Calculated properties

## Ni3Zn2In [P4/mmm]
r2SCAN results
states at the Fermi level per eV per atom of its element (Ni 3d): 0.71
states at the Fermi level per eV per atom of its element (Zn 3d): 0.012
states at the Fermi level per eV per atom of its element (In 5s): 0.053
states at the Fermi level per eV per atom of its element (In 5p): 0.29

## Al2Rh3Sc [No. 123]
r2SCAN results
states at the Fermi level per eV per atom of its element (Sc 3d): 0.25
states at the Fermi level per eV per atom of its element (Rh 4d): 0.29
states at the Fermi level per eV per atom of its element (Al 3p): 0.16

## SnAgLi2 [No. 225]
r2SCAN results
states at the Fermi level per eV per atom of its element (Ag 4d): 0.065
states at the Fermi level per eV per atom of its element (Sn 5s): 0.038
states at the Fermi level per eV per atom of its element (Sn 5p): 0.78

## Ta2GeB [No. 194]
r2SCAN results
states at the Fermi level per eV per atom of its element (Ta 5d): 0.64
states at the Fermi level per eV per atom of its element (Ge 4s): 0.010
states at the Fermi level per eV per atom of its element (Ge 4p): 0.30
states at the Fermi level per eV per atom of its element (B 2p): 0.072

## In5CuPtSr [No. 44]
r2SCAN results
states at the Fermi level per eV per atom of its element (Sr 4d): 0.27
states at the Fermi level per eV per atom of its element (Pt 5d): 0.21
states at the Fermi level per eV per atom of its element (Cu 3d): 0.078
states at the Fermi level per eV per atom of its element (In 5s): 0.071
states at the Fermi level per eV per atom of its element (In 5p): 0.25

## Zn9Au4Ca [No. 140]
r2SCAN results
states at the Fermi level per eV per atom of its element (Ca 3d): 0.52
states at the Fermi level per eV per atom of its element (Au 5d): 0.062
states at the Fermi level per eV per atom of its element (Zn 3d): 0.006

## ZnV2C [No. 160]
r2SCAN results
states at the Fermi level per eV per atom of its element (V 3d): 0.79
states at the Fermi level per eV per atom of its element (Zn 3d): 0.012
states at the Fermi level per eV per atom of its element (C 2p): 0.018

## Sn3Au2Ca3 [No. 63]
r2SCAN results
states at the Fermi level per eV per atom of its element (Ca 3d): 0.27
states at the Fermi level per eV per atom of its element (Au 5d): 0.094
states at the Fermi level per eV per atom of its element (Sn 5s): 0.022
states at the Fermi level per eV per atom of its element (Sn 5p): 0.48